Computed values

Task: estimate the r2SCAN ΔSCF on r2SCAN+rVV10 geometries result for a C atom (in C4H10NSi; bonded to 3 H and C; one of 2 alike) of reacted SiH3(NEt2) (split into C4H10NSi (on Ir) and 3 × H (on Ir)) on bare Ir(111) slab (surface coverage 0.98 nm⁻²) (remark: not checked against measurements; other products may be lower).
Answer: initial-state part of the C 1s shift (relative to C bonded to 3 H and C in gaseous SiH3(NEt2), after adding the adsorbate-free surface's work function) 1.13 eV

Q: What does HSE06 give for tetragonal In2Pd8Se (P4/mmm) (crystal structure from r2SCAN)?
A: The mean Fermi velocity is 5.92 ×10⁵ m/s.

Task: estimate the ωB97M-V/SMD//B3LYP-D4 result for H3O⁺-mediated Y–O bond hydrolysis in YCl2(H2O)–OY(OH)2(H2O) (Y2O3 cluster model) in aqueous solution (3 additional explicit water molecules, 1 M etchant, hydrolysis) (remark: this method missed its lab check; includes the metal's uptake of water; the metal may hold too few waters; forms with a further bridge, which can be much lower, were left out).
Answer: electronic energy of the reactant complex relative to the separated reactants -221.6 kJ/mol, electronic energy of the transition state relative to the separated reactants (Y-O breaks) -169.5 kJ/mol and electronic energy of the product complex relative to the separated reactants -187.0 kJ/mol

Q: What does HSE06 on r2SCAN geometries give for an O atom (bonded to 1 In and 2 Ga; 2.55 Å from the defect) at interstitial H (charge -1; as a hydroxyl; nearest metals Ga at 2.4 Å, In at 2.6 Å, Ga at 2.6 Å, In at 3.0 Å and Zn at 3.1 Å) in amorphous In-Ga-Zn-O (In:Ga:Zn = 2:3:1) (remark: such values missed their lab check; a learned potential made the glass; metals trap two of the electrons, and in HSE06 such forms are almost never as stable as charge +1)?
A: The quadrupole coupling C_Q of ¹⁷O is 5.57 MHz.

Q: What does ωB97M-V//ωB97X-D3(BJ) give for the gas-phase EI fragmentation pathway AsCl2(SH) + e⁻ → AsCl(SH) + Cl⁺ + 2e⁻ (remark: not checked against measurements)?
A: The thermochemical threshold energy at 0 K is 16.12 eV.

Task: estimate the r2SCAN+rVV10 result for BCl3 on an aminated monoclinic HfO2(001) slab with 3.8 bridging NH2 and 3.8 bridging OH per nm² (adsorbed as the whole molecule, 0.95 per square nanometre) (remark: the surface is metastable, as it has a lower form).
Answer: deformation energy of the surface 1.29 eV, deformation energy of the adsorbate 2.26 eV, interaction energy of the deformed adsorbate and surface -5.20 eV, nonlocal dispersion term of the adsorption energy -0.43 eV, zero-point energy change on adsorption 0.03 eV and highest harmonic wavenumber of the adsorbate 1027 cm-1

Q: What does LDA give for a parallel bilayer of BN midway between Ab Bc and Ab Ca stacking (at +2% biaxial strain, sites lettered from the bottom, anions in capitals) (remark: not checked against measurements)?
A: The energy relative to Ab Bc stacking is 5.14 meV per unit cell and the interlayer spacing between the facing atomic planes is 3.271 Å.

Q: What does HSE06 on r2SCAN geometries give for a Zn atom (bonded to 4 O; 3.05 Å from the defect) at an O vacancy (charge +2; the missing O was bonded to 2 In and 1 Zn; nearest metals Zn at 2.0 Å, In at 2.5 Å, In at 2.6 Å, Zn at 2.8 Å and Zn at 3.0 Å) in amorphous InGaZnO4 (cooled at 270 K/ps) (remark: such values missed their lab check; a learned potential made the glass; includes a lasting rearrangement of the glass; the sign means little, as η is near 1)?
A: The quadrupole coupling C_Q of ⁶⁷Zn is -23.3 MHz.

Task: estimate the binary-encounter-Bethe (BEB) theory on Hartree-Fock orbitals with an ωB97M-V threshold result for gaseous GeCl(OH) (name: chloro(hydroxo)germanium) (remark: not checked against measurements).
Answer: total electron-impact ionization cross section at 100 eV 7.68 Å², total electron-impact ionization cross section at 200 eV 6.04 Å², total electron-impact ionization cross section at 500 eV 3.51 Å² and total electron-impact ionization cross section at 1000 eV 2.12 Å²

Task: estimate the r2SCAN+rVV10 result for Sc-substituted wurtzite GaN (8.33% cation-site substitution) (ε = +1% (biaxial), (0001) film, Ga44Sc4N48 SQS supercell, collective wurtzite-to-wurtzite inversion via the layered-hexagonal geometry) (remark: not checked against measurements).
Answer: switching barrier 462.5 meV per formula unit and energy of the reversed state relative to the start, with the dopants left in place 0.0 meV per formula unit

Task: estimate the r2SCAN+rVV10 result for In-substituted wurtzite AlN (8.33% cation-site substitution) ((0001) film, -3% biaxial strain, one Al44In4N48 SQS, lowest-barrier unconstrained switching path found, 48 f.u.) (remark: not checked against measurements).
Answer: switching barrier 104.4 meV per formula unit

Task: estimate the harmonic transition-state theory on optB88-vdW//rev-vdW-DF2 result for the reaction N2H4* → NH2NH* + H* on Mo(110) precovered with 1.7 PhEt per nm² (1.75 nm² cell, PhEt: ethylbenzene) (remark: the same calculation in rev-vdW-DF2 missed its lab check on clean surfaces' barriers; the search may have missed a lower arrangement of the layer; any barrier to entering the layer is left out).
Answer: log10 of the reaction probability per collision from the gas (300 °C, if the layer doesn't block it) 0.0

Task: estimate the ωB97X-D3(BJ) result for gaseous WCl5(SH)⁺ (doublet, cation of: pentachloro(sulfanyl)tungsten).
Answer: highest Hirshfeld spin population on one Cl atom 0.18 and Hirshfeld spin population on the sulfanyl ligand 0.82

Task: estimate the r2SCAN+rVV10 result for a B atom (bonded to 3 C, and to Si of the surface) of intact adsorbed BMe3 on bare Si(100) in the p(2×2) buckled-dimer reconstruction (surface coverage 0.85 nm⁻²) (remark: at best metastable, as a reacted form is lower).
Answer: shortest bond length B-C 1.61 Å, longest bond length B-C 1.63 Å, bond length B-Si (to the surface) 2.15 Å and height above the adsorbate-free surface's top heavy atom 1.8 Å

Task: estimate the HSE06-D3(BJ)//r2SCAN+rVV10 result for the reaction O-H* + MoCl5 → O-MoCl4* + HCl (first ligand exchange) on α-cristobalite SiO2(101) with 4.9 single silanols per nm² (1.63 nm² cell) (remark: r2SCAN+rVV10 missed its lab check on barriers).
Answer: activation barrier (from the adsorbed state) 0.52 eV, transition-state energy (relative to the separated reactants) -0.49 eV, reverse barrier (from an intermediate) 0.66 eV and overall barrier (largest rise from any state to a later one, desorption included) 0.52 eV

Q: What does rev-vdW-DF2 give for Al-terminated γ-TiAl(110) bearing a NH adlayer (surface cell area 1.37 nm²) (remark: the surface itself rearranges; lies above a mixture of thinner and denser layers in rev-vdW-DF2)?
A: The work function (11.0 per nm²) is 2.93 eV.